ErBiO3 (R3c), (11-20) face; r2SCAN+rVV10; surface energy per unit area 1.15 J/m²
YPdSb (P4/nmm), (001) face; r2SCAN meta-GGA; surface energy per unit area 0.68 J/m²
stannite Cu2CdSiTe4 (I-42m), neutral V_Cu, Cu-rich conditions; r2SCAN meta-GGA; formation enthalpy 0.16 eV
LiSr2Rh (R3m); r2SCAN+rVV10; formation enthalpy -0.11 eV per atom
FeAs3O6 (Cmc2_1), (100) face, slab: large; r2SCAN meta-GGA; CO adsorption energy (r2SCAN) 0.00 eV
TbSnGe (Cmcm), (041) face; r2SCAN+rVV10; surface energy per unit area 1.02 J/m²
Mg2HfZr2 (R-3m), (0001) surface, slab: large; RPBE; OH adsorption energy (RPBE) -1.578 eV
Mg2ZnSe2S (P2_1); r2SCAN+rVV10; volume per atom 23.6 Å^3/atom
Sr3(BO3)2 (R-3c); HSE06 hybrid DFT; computed band gap 6.41 eV
AgMg2InTe4 (I-42m); an optimally tuned hybrid (PBE-based); tuned short-range exact-exchange admixture 37.1 %; spread of the Wannier function used for tuning 3.06 Å²
Ba3ZnIn (Cmcm), (010) surface; r2SCAN meta-GGA (remark: on (010), N next to Ba, H to Ba and In); r2SCAN activation energy for dissociation of adsorbed NH3 0.87 eV; r2SCAN activation energy for NH3 dissociation from the gas phase 0.36 eV; E_ads(dissociated NH3, adjacent fragments, r2SCAN) -1.10 eV; r2SCAN TS energy for NH3 dissociation relative to the gas-phase molecule and clean surface 0.363 eV
Li2RhO3 (C2/m); r2SCAN meta-GGA; calculated density 5.16 g cm⁻³; energy above the lowest-energy combination of other phases -10 meV/atom; cohesive energy per atom 4.43 eV per atom; DOS at the Fermi level 0.35 per eV per atom
RbAgS3 (C2/c), (021) face; r2SCAN meta-GGA; surface energy per unit area 0.20 J/m²
α-BaZn2As2 (Pnma), (010) face; r2SCAN+rVV10; IP 3.76 eV
AcMgAgP2 (P3m1); r2SCAN meta-GGA; formation enthalpy -1.01 eV per atom
TbPt2In (P6_3/mmc), neutral V_Pt; r2SCAN meta-GGA (remark: 4f moments left out); net moment change per monovacancy (ΔM_vac) 0.00 μ_B
Nd2NI3 (C2/m); HSE06+D3 (remark: 4f moments left out); magnetization M 0.00 μB per atom
DyOsB2 (Pnma); r2SCAN meta-GGA (remark: 4f moments left out); magnetization M 0.00 μB per atom
Ta2W2O11 (R-3m), Cl_O; the study of a defect (r2SCAN+rVV10, against HSE06's band edges, with one trapped carrier's self-interaction removed); defect formation enthalpy at mid-gap EF under the growth conditions most favourable to the defect -0.61 eV
V2Ru3In (P-3m1), (0001) surface; r2SCAN meta-GGA; surface energy per unit area 1.75 J/m²
PdTe5 (P2/m); r2SCAN+rVV10; volume per atom 28.6 Å^3/atom
Cs2SnSe3 (C2/m); r2SCAN+rVV10; calculated density 4.37 g cm⁻³; energy above the lowest-energy combination of other phases -29 meV/atom; cohesive energy per atom 3.28 eV per atom
Fe7Co2 (P-3m1); r2SCAN+rVV10; volume per atom 11.3 Å^3/atom
Hf2Ni12P7 (P-6); r2SCAN meta-GGA; volume per atom 11.7 Å^3/atom
Mg2VN3 (Cmc2_1); the study of doping limits (r2SCAN, against HSE06's band edges); n-type Fermi-level pinning position below the conduction band edge -0.38 eV; p-type doping limit above the VBM 1.02 eV; larger of the n-type and p-type doping limits 1.02 eV
PdAg (P4/nmm); r2SCAN meta-GGA; volume per atom 16.0 Å^3/atom
PuFeAl4 (Pmma); r2SCAN meta-GGA; magnetization M 0.00 μB per atom
NaSmO2 (I4_1/amd), (101) face; r2SCAN meta-GGA; surface energy per unit area 0.82 J/m²
Zr6MnBi2 (P-62m), (10-10) surface; r2SCAN meta-GGA; adsorption energy E_ads of H at the r2SCAN level -1.244 eV
Cs2SnP2 (Ibam), (130) face; r2SCAN+rVV10; surface energy per unit area 0.27 J/m²
CaNbO3 (Pnma), (121) surface; r2SCAN+rVV10; surface energy per unit area 1.63 J/m²
ordered Mg0.2Zn0.8O (Cmc2_1); r2SCAN meta-GGA; donor level depth EC − ED (hydrogenic model) 57.7 meV; aB* of a hydrogen-like donor 15.1 Å; ε_static (point-charge screening) 8.2